DFT results

crystal, space group, case, theory, result
ordered GaP0.2Sb0.8, I-4, at 3 GPa, HSE06, computed minimum direct energy gap 1.437 eV
Cs4Au2AsP, Amm2, -2.4% uniaxial strain along [100], HSE06, computed minimum direct energy gap 1.458 eV; direction-averaged hole mass mh (harmonic mean) 0.961 m_e